First-principles data

## bare (100)-oriented copper surface, F atom (in F3S, which has no bond to the surface; bonded to S; one of 3 alike) of reacted SF6 (split into F3S (with no bond to the surface) and 3 × F (on Cu)), adsorbed at an areal density of 0.99/nm²
r2SCAN+rVV10 results
remark: other products may be lower
bond length F-S: 1.57 Å
height above the adsorbate-free surface's top heavy atom: 3.7 Å

## interstitial H near the interface of HfO2 on Ga-terminated GaAs(001), 2.5 Å into the GaAs from interface 2, the lower cation-terminated (001) face of GaAs against HfO2, bonded to 1 As at charge +1, bonded to 1 Ga at charge -1
hybrid DFT (HSE06) results
remark: one site in one model; this method missed its lab check
isotropic As-75 hyperfine coupling of the atom with the most spin (charge state 0): 90.2 MHz

## amorphous SiO2 between Mo(110) electrodes with 1.8 more O per nm², O atom (bonded to 1 Si at 1.57 Å and 1 Mg at 1.84 Å with an angle of 123°; bonded to the added Mg; 4.6 Å into the amorphous SiO2 from the electrode's outer plane) at Mg on Si's site (3.2 Å into the amorphous SiO2 from the electrode's outer plane) in a stack
PBEsol ΔSCF on r2SCAN geometries results
remark: atoms' shifts narrowly missed their lab check; one small model of the interface; the stack has a lower, rebuilt form; includes a wider rearrangement of the stack
core-level O 1s binding-energy shift (relative to the same atom without the defect): -1.34 eV
initial-state part of the O 1s shift (relative to the same atom without the defect): -1.42 eV
final-state (screening) part of the O 1s shift (relative to the same atom without the defect): 0.08 eV

## amorphous In-Ga oxide (In:Ga = 1:5), O atom (bonded to 1 In and 2 Ga; 2.44 Å from the defect) at interstitial H (charge +1; as a hydroxyl; nearest metals Ga at 2.4 Å, Ga at 2.6 Å, Ga at 2.9 Å, Ga at 2.9 Å and In at 3.1 Å)
HSE06 on r2SCAN geometries results
remark: such values missed their lab check; a learned potential made the glass; includes a lasting rearrangement of the glass
quadrupole coupling C_Q of ¹⁷O: 4.76 MHz

## monoclinic ZrO2 (P21/c), Sc on Zr's site next to interstitial H, charge +1, spin 1/2, about C1 symmetry, nucleus: H with 1 O at 0.98 Å and 1 Sc at 2.28 Å, part of the defect, 2.66 Å from the atom with the most spin
PBEsol on HSE06 geometries results
remark: a lower, rearranged state exists
isotropic ¹H hyperfine coupling a: 0.22 MHz
axial ¹H hyperfine coupling b (A∥ = a + 2b): 1.88 MHz
net spin on the atom (in its Voronoi cell): -0.001 electrons

## CH3CH(CH3)O(a) → CH3C(CH3)O(a) + H(a) on Ti5Si3(0001)-Si/Ti
harmonic transition-state theory on RPBE//rev-vdW-DF2 results
remark: the program warned about an electronic state; the barrier may be too low, as DFT didn't follow the whole path
log10 of the forward rate constant in s⁻¹ (200 °C): 2.1
log10 of the forward rate constant in s⁻¹ (300 °C): 3.9
log10 of the forward rate constant in s⁻¹ (400 °C): 5.2
log10 of the backward rate constant in s⁻¹ (300 °C, per site at unit coverages): -0.8

## clean MgO(100), C atom (bonded to 2 C and F) of intact adsorbed hexafluorobutadiene, adsorbed at an areal density of 0.71/nm²
r2SCAN ΔSCF on r2SCAN+rVV10 geometries results
remark: its lab check passed, but had no case like this; at best metastable, as a reacted form is lower
core-level C 1s binding energy (from the vacuum level of the adsorbate-free surface, calibrated to one measured line): 291.54 eV

## gas-phase reaction Sc(OMe)3 + NH3 → Sc(NH2)(OMe)2 + MeOH
transition-state theory on PBE0-D3(BJ) results
remark: not checked against measurements; the saddle lies below the separated products; the reactants first form a complex; the barrier from the reactants' complex may be much higher
log10 of the rate per molecule in s⁻¹ under 100 Pa of the co-reactant (200 °C): -0.1
log10 of the rate per molecule in s⁻¹ under 100 Pa of the co-reactant (300 °C): 1.4

## amorphous InGaZnO4, Zn atom (bonded to 4 O; 3.90 Å from the defect) at an O vacancy (charge +2; the missing O was bonded to 1 In and 2 Zn; nearest metals Zn at 2.0 Å, In at 2.2 Å, Zn at 2.4 Å, Ga at 2.7 Å and Ga at 2.7 Å)
DFT (r2SCAN) results
remark: such values missed their lab check; a learned potential made the glass; the sign means little, as η is near 1
quadrupole coupling C_Q of ⁶⁷Zn: 21.9 MHz
field-gradient asymmetry η: 0.99

## Zn2SnO4 (P4122) with 3.12% of the O sites occupied by Cl (1.5×10²¹ cm⁻³), ordered neutral dopants, site coordinated by 3 Zn + 1 Sn, undoped-host r2SCAN lattice, point symmetry 1, no SOC
HSE06 on r2SCAN geometries results
remark: not checked against measurements
shift of the valence band edge on doping (aligned at the host's cores): -0.054 eV
spectral weight kept by the valence band edge: 94 %
share of the valence band edge on Cl: 0.9 %
shift of the conduction band edge on doping (aligned at the host's cores): -0.162 eV
spectral weight kept by the conduction band edge: 98 %
share of the conduction band edge on Cl: 1.5 %

## initially bare α-Al2O3(0001), after replacing 7.3 O per nm² by S, 1.37 nm² cell
r2SCAN+rVV10 results
remark: a rebuilt layer, which a real surface needn't reach; from a provisional projection
mean ICOHP of the intact back bonds to O before the modification (lifted surface Al bonded to 3 S of the added atoms): -6.94 eV
mean ICOHP of the intact back bonds to O after the modification (lifted surface Al bonded to 3 S of the added atoms): -5.69 eV

## In-Ga-Zn oxide (amorphous, 2:3:1 metal atomic ratio), In atom (with a share of the trapped electrons; neighbours O at 2.19, 2.19, 2.32 and 2.42 Å; nearest metal Ga at 2.59 Å; 1.88 Å from the defect) at an O vacancy (charge 0; the missing O was bonded to 2 In, 1 Ga and 1 Zn; nearest metals In at 1.9 Å, Ga at 2.2 Å, Zn at 2.4 Å, In at 2.8 Å and Ga at 3.5 Å)
DFT (r2SCAN) results
remark: not checked against measurements; a learned potential made the glass; with the core hole its sign may differ
initial-state In 1s binding-energy shift (relative to its element's mean in the defect-free film): 0.33 eV
initial-state In 1s binding-energy shift (relative to the same atom without the defect): 0.19 eV

## Ta(110) with no preadsorbed species, band of the C-H stretch of CH bonded to two C and two Ta (4 modes per cell) at the reacting site after the step RuCp2 → Ru(C5H5)* + C5H5*, computational cell 1.2 nm² in area
r2SCAN+rVV10 results
remark: the product may have lower forms
mean length of the stretching bonds: 1.092 Å
Cartesian force constant between the bond's two atoms (along the bond): 30.3 eV/Å²

## the reaction cyclo[C(CHCO)CHCHCHCH]* → cyclo[C(CH)CHCHCHCH]* + CO* on Rh(100)
harmonic transition-state theory on optB88-vdW//rev-vdW-DF2 results
remark: the same calculation in rev-vdW-DF2 missed its lab check on barriers
log10 of the forward rate constant in s⁻¹ (200 °C): 7.9
log10 of the forward rate constant in s⁻¹ (300 °C): 8.9
log10 of the forward rate constant in s⁻¹ (400 °C): 9.6
log10 of the backward rate constant in s⁻¹ (300 °C, per site at unit coverages): 3.0

## interstitial Hf in amorphous NbN, inserted into the largest voids, then relaxed, average over sites
DFT (r2SCAN) results
remark: a learned potential made the glass
Bader charge of Hf (at rest): 2.00 e
Bader volume of Hf (at rest): 11.5 Å³
magnetic moment of Hf (at rest): 0 μB
distance from Hf to its nearest atom (at rest): 2.13 Å

## bulk GaP (F-43m) in which 3.12% of the phosphorus sites are occupied by tellurium (impurity density 7.7×10²⁰ cm⁻³), periodically doped with neutral impurities, r2SCAN cell parameters from before doping, excluding SOC
HSE06 on r2SCAN geometries results
remark: not checked against measurements
band velocity relative to the undoped band's (corrected for the array's band folding, at the Fermi surface): 1.03
spectral weight kept by the unfolded band (at the Fermi surface): 88 %
share of the band on Te (at the Fermi surface): 2.8 %
share of the band on the replaced atom before doping (at the Fermi surface): 1.2 %

## Al3Zr (I4/mmm, no. 139), freestanding 5.38-nm-thick (001)-oriented thin film, D0₂₃-type film of 37 atomic planes, Al termination on both sides, surface cut 2.14 Å above the first Al/Zr plane beneath, T = 300 K, I ∥ [010]
DFT (r2SCAN) results
remark: not checked against measurements
ballistic conductance per width (Fermi level shifted by -0.2 eV): 28.0 G₀/nm
ballistic conductance per width (Fermi level shifted by -0.1 eV): 29.1 G₀/nm
ballistic conductance per width (Fermi level shifted by +0.1 eV): 31.0 G₀/nm
ballistic conductance per width (Fermi level shifted by +0.2 eV): 31.1 G₀/nm

## zinc-blende ZnS (F-43m), B migration by the interstitial mechanism, path: the lowest for long-range travel, charge -1
hybrid DFT (HSE06) results
remark: a rival form or path lies close; not checked against measurements
lowest principal value of the saddle's elastic dipole less the ground state's orientation average (positive if it expands the crystal): -6.8 eV
middle principal value of the saddle's elastic dipole less the ground state's orientation average (positive if it expands the crystal): -1.1 eV
highest principal value of the saddle's elastic dipole less the ground state's orientation average (positive if it expands the crystal): 6.3 eV

## rutile GeO2 (P42/mnm) doped with Nb on 2.08% of the Ge sites (7.5×10²⁰ cm⁻³), periodically doped with neutral impurities, r2SCAN cell parameters from before doping, excluding SOC
LAK on r2SCAN geometries results
remark: not checked against measurements
mean energy of the second-lowest majority-spin Nb d level in the conduction band (above the valence band edge): 4.37 eV
bottom of the second-lowest majority-spin Nb d level in the conduction band (above the valence band edge): 4.35 eV
top of the second-lowest majority-spin Nb d level in the conduction band (above the valence band edge): 4.38 eV
filling of the second-lowest majority-spin Nb d level in the conduction band: 0.0 %
share on Nb of the second-lowest majority-spin Nb d level in the conduction band: 75 %

## As vacancy near the interface of In0.5Al0.5As strained in-plane to the In0.5Ga0.5As(001) lattice, z = 8.1 Å into In0.5Al0.5As, with z = 0 at interface 2, site surrounded by 2 Al and 2 In nearest neighbours
TASK results
remark: one site in one model; shallow levels aren't counted
stable charge with the Fermi level at the VBM of In0.5Ga0.5As: 1 e
stable charge with the Fermi level at the CBM of In0.5Ga0.5As: -1 e

## MgF2(110), ligand transfer F* + B(CH3)3 → CH3* + BF(CH3)2, which hands CH3 to a top Mg atom (originally bonded to 5 F), 1.58 nm² cell
HSE06-D3(BJ)//r2SCAN+rVV10 results
remark: not checked against measurements
adsorption energy before reaction (negative if bound): -0.80 eV
reaction energy (from the separated reactants to the adsorbed products, before desorption): 1.25 eV
reaction energy (from the separated reactants to the separated products, in the surface's lowest form found): 1.86 eV

## monoclinic HfO2 (P21/c), W on Hf's site next to a vacancy of Hf, net spin 0 μB at charge -2 and 1 μB at charge -3
DD-r2SCAN results
remark: such values missed their lab check
relaxation energy (charge -2, from the geometry of charge -3): 1.03 eV
Huang Rhys factor (charge -2, from the geometry of charge -3): 21
effective phonon energy (charge -2, along the -2/-3 configuration coordinate): 42 meV
relaxation energy (charge -3, from the geometry of charge -2): 0.99 eV
Huang Rhys factor (charge -3, from the geometry of charge -2): 21
effective phonon energy (charge -3, along the -2/-3 configuration coordinate): 42 meV

## amorphous In-Zn-O with In:Zn = 2:1, O atom (bonded to 3 In and 1 Zn; 3.71 Å from the defect) at an O vacancy holding one H (charge -1; as H on metal; the missing O was bonded to 2 In and 2 Zn; nearest metals Zn at 1.8 Å, In at 1.8 Å, Zn at 2.3 Å, In at 2.3 Å and Zn at 3.3 Å)
DFT (r2SCAN) results
remark: not checked against measurements; a learned potential made the glass; the structure isn't a minimum in HSE06; it may ionize in a larger cell; metals trap two of the electrons, and in HSE06 such forms are almost never as stable as charge +1; without the cell's charged background, about 0.2 eV higher per unit of positive charge; with the core hole its sign may differ
initial-state O 1s binding-energy shift (relative to its element's mean in the defect-free film): -0.17 eV
initial-state O 1s binding-energy shift (relative to the same atom without the defect): -0.27 eV

## surface reaction SiH3N(CH3)2(ads) → SiH2N(CH3)2(ads) + H(ads) on Co/Si-terminated CoSi(100) initially covered with N(CH3)2 at 3.4 per nm², slab area 1.17 × 10⁻¹⁴ cm² per cell
harmonic transition-state theory on optB88-vdW//rev-vdW-DF2 results
remark: the same calculation in rev-vdW-DF2 missed its lab check on clean surfaces' barriers; the layer rearranges into a higher form than its reference, and a lower one may exist; may be too fast, as any rise to the separated fragments isn't counted
log10 of the reaction probability per collision from the gas (300 °C, if the layer doesn't block it): 0.0